DFT (r2SCAN) gives the (11-20) surface of PtSeTe (P3m1) (3.9 Å film) (remark: doubtful: it includes the strain energy of another functional's geometry) an E_surf of 0.53 J/m².
DFT-PBE predicts that the (001) facet of bcc Fe (11.3 Å film) (remark: doubtful) has a density of states N(E) averaged over approximately E_F ± 0.2 eV of 1.182 states/eV per atom.
DFT-PBE gives copper replacing lithium (Cu_Li) in hexagonal NaLiHg (P-6m2, no. 187) (1 in 12) (remark: doubtful) a substitution energy of 0.59 eV.
DFT (LDA) gives orthorhombic Co3Cu2 (Immm, no. 71) a lattice parameter a of 2.435 Å, a b-axis length of 3.513 Å, a lattice parameter c of 12.12 Å, a theoretical density of 9.738 g cm⁻³, a mean NN distance of 2.412 Å and a shortest interatomic distance of 2.407 Å.
LDA (VWN) gives the (100) facet of orthorhombic Ti2SiGe (Pmn2_1, no. 31) (9.2 Å film) (remark: doubtful: it includes the strain energy of another functional's geometry) an E_surf of 2.05 J/m².
DFT-PBEsol predicts that a neutral carbon-on-silicon antisite (C_Si) in rhombohedral C4Si (R-3m, no. 166) (70-atom cell, C-rich) has an E_f of 1.70 eV.
MACE-MPA-0 (machine-learned potential) gives phosphorus replacing sulfur (P_S) in trigonal Zr2Pt3S2Se8 (P-3m1, no. 164) (1 in 6) (remark: doubtful: it includes the strain energy of another functional's geometry) a substitution energy of 1.84 eV.
DFT-PBE predicts that the (100) surface of MgMnGe (P4/nmm) (7.8 Å film) has a density of states N(E) averaged over approximately E_F ± 0.2 eV of 0.708 states/eV per atom, a spin polarization near the Fermi level of -7.43 % and a maximum local spin moment of 2.891 Bohr magnetons.
AM05 predicts that phosphorus replacing arsenic (P_As) in tetragonal Mg2AgCuAs2 (P-4m2, no. 115) (1 in 8) has a density of states N(E) averaged over approximately E_F ± 0.4 eV of 0.091 states/eV per atom.
HSE06@PBE gives the (110) surface of C (Fd-3m) (7.5 Å film, hydrogen-capped) an E_vac − E_VBM of 3.73 eV.
SevenNet-l3i5 (machine-learned potential) gives monoclinic Nb4As3P (C2, no. 5) an E_form of -0.76 eV atom⁻¹.
DFT (LDA) predicts that the (001) facet of monoclinic TiGeSi (C2/c, no. 15) (4.4 Å film) has a computed VBM–CBM gap of 0.00 eV.
PET-OMat-S+D3(BJ) (machine-learned potential) predicts that a neutral tin interstitial (Sn_i) in tetragonal Mg2SnSiN4 (I-4, no. 82) (32-atom cell, from the pure elements) has an E_f of 7.50 eV.
DFT-PBE gives monoclinic Li2ScBiS4 (C2/m, no. 12) an isotropic shear modulus μ (Hill approximation) of 25.21 GPa, a polycrystalline Young's modulus (Hill) of 63.37 GPa, a Poisson's ratio ν_H in the Hill approximation of 0.257, a v_L (polycrystal) of 4.333 km s⁻¹ and a shear sound speed (polycrystalline) of 2.478 km s⁻¹.
DFT-PBEsol predicts that tetragonal Hf2TiSiO8 (I-4m2, no. 119) has a theoretical density of 6.848 g cm⁻³, a mean NN distance of 1.780 Å, a lattice parameter a of 6.652 Å, a lattice parameter c of 6.147 Å, a Si–neighbour distance averaged over the 4 closest atoms of 1.643 Å and a Ti–neighbour distance averaged over the 4 closest atoms of 1.786 Å.
hybrid DFT (HSE06) predicts that a sheet of 2H-WSSe (P63mc) (1 layer) (remark: doubtful) has an E_vac − E_CBM of 3.11 eV.
MACE-MPA-0+D3(BJ) (machine-learned potential) gives a 2D slab of trigonal HfSSe (P3m1, no. 156) (1 layer) an E_form of -1.44 eV atom⁻¹.
DFT (r2SCAN) predicts that rhombohedral VAlO3 (R-3, no. 148) has a total magnetic moment per atom of 0.40 Bohr magnetons per atom.
DFT-PBE predicts that trigonal PdSe (P-3m1, no. 164) has a density of states N(E) averaged over approximately E_F ± 0.4 eV of 0.560 states/eV per atom.
DFT-PBEsol predicts that oxygen replacing nitrogen (O_N) in hexagonal LiCNS (P6_3mc, no. 186) (25% O) has a total spin magnetic moment of the cell of 1 Bohr magnetons and a maximum local spin moment of 0.153 Bohr magnetons.
DFT (r2SCAN) gives tetragonal HfTiO4 (I-4m2, no. 119) an atomic volume of 12.6 Å^3/atom.
HSE06@PBE gives the (11-20) facet of trigonal InGaAlP3 (P3m1, no. 156) (8.0 Å film) an E_vac − E_VBM of 5.91 eV.
PBE+D3(BJ) gives trigonal Ga2TeSe (P3m1, no. 156) an elastic stiffness constant C13 of 12.31 GPa, an elastic stiffness constant C33 of 35.01 GPa and an elastic stiffness constant C44 of 11.86 GPa.
DFT-PBE gives the (11-20) facet of rhombohedral Cd2Zn3S3Se2 (R3m, no. 160) (7.9 Å film) an E_vac − E_VBM of 5.95 eV.